We ran DFT-r2SCAN on Co1 Ir1 Rh2 Zr4 (Pm, monoclinic) and found that its mean Ir–neighbor distance (11 nearest neighbors) is 2.872 Å.
When Co1 Ir1 Nb2 (Pmn2$_1$, orthorhombic) is calculated with DFT-r2SCAN, the mean Ir–neighbor distance (11 nearest neighbors) is 2.733 Å.